Computed values

vdW-DF2 gives W(CO)6/Ni(111), clean surface (not dissociated, surface concentration 1.20E14 cm-2) (remark: at best metastable, as a reacted form is lower in r2SCAN+rVV10) a d_min(C_ads-Ni_surf) of 1.87 Å.